Crystal & System & Method & Remark & Lower bound of log10 of the Cu(111)-to-hydroxylated-Si3N4 uptake-rate ratio at 150 °C & Lower bound of log10 of the Cu(111)-to-hydroxylated-Si3N4 uptake-rate ratio at 250 °C & Lower bound of log10 of the Cu(111)-to-hydroxylated-Si3N4 uptake-rate ratio at 350 °C & Upper limit of log10 of the uptake rate on Cu(111) over that on hydroxylated Si3N4 at 150 °C & Upper limit of log10 of the uptake rate on Cu(111) over that on hydroxylated Si3N4 at 250 °C & Upper limit of log10 of the uptake rate on Cu(111) over that on hydroxylated Si3N4 at 350 °C \\
\hline
Cu(111) (bare) versus β-phase Si3N4(0001) terminated by OH at 6.0 per nm² and NH at 6.0 per nm² & initial uptake of dichlorobis(cyclopentadienyl)hafnium with no inhibitor, 10 Pa precursor partial pressure & transition-state theory on rev-vdW-DF2//r²SCAN+rVV10 (no better than guessing on published processes) & this method missed its lab check on sticking probabilities; first steps on ideal surfaces, not a film's selectivity; the limits are for a further step that takes 1 s or no time; the slab has a lower form; this approach missed its lab check on selectivity; uptake on Cu(111) may be too high; uptake on hydroxylated Si3N4 may be too low & -2.2 & -3.3 & -2.8 & 4.7 & 3.8 & 3.1 \\